Calculations on KUSbO$_{6}$ (Ima2, #46) with HSE06 yield a calculated band gap of 3.40 eV.

Calculations on TiPt2Cu (Pmmn) with r²SCAN yield a states at the Fermi level per eV per atom of its element (Ti 3d) of 0.74, a states at the Fermi level per eV per atom of its element (Pt 5d) of 0.18 and a states at the Fermi level per eV per atom of its element (Cu 3d) of 0.11.

With r2SCAN+rVV10, we obtain for LaBi$_{3}$Se$_{6}$ (P2$_{1}$/m, #11) a nearest neighbours (Bi–Se) of 2.77 Å and a nearest neighbours (La–Se) of 3.04 Å.

With r²SCAN, we obtain for Y$_{3}$Mg$_{4}$Au$_{4}$ (Immm, #71) a unscreened plasma energy of free electrons of 4.08 eV, a least unscreened plasma energy over polarisations of 3.59 eV, a lowest plasmon of 11.41 eV, a plasmonic quality −ε1/ε2 at 633 nm of 0.56, a sunlight absorbed by an opaque piece of 33 % and a daylight through a 10 nm film of 29 %.

Calculations on perovskite-type HoRh$_{3}$B with r²SCAN yield a plasma frequency of 3.59 eV, a rms Fermi velocity of 3.39 ×10⁵ m/s, a resistivity times mean free path of 14.6 ×10⁻¹⁶ Ω m² and a spin polarisation of current of -28 %.

With r²SCAN, we obtain for YCu$_{5}$Al (Pnma, #62) a plasma frequency of 3.79 eV, a rms Fermi velocity of 4.14 ×10⁵ m/s, a resistivity times mean free path of 15.3 ×10⁻¹⁶ Ω m², a lowest plasma frequency of 3.50 eV, a highest plasma frequency of 4.12 eV and a resistivity times mean free path along best axis of 12.6 ×10⁻¹⁶ Ω m².

Calculations on Ti$_{4}$CuGaN$_{2}$ (P-6m2, #187) with r²SCAN yield a quadrupole coupling size (Ga) of 59.7 MHz, a highest NQR line (Ga) of 29.8 MHz and a field gradient Vzz (N) of 0.00 ×10²¹ V/m².

Calculations on La$_{3}$NiAg (C2/m, #12) with r²SCAN yield a states at the Fermi level of 0.81 per eV per atom.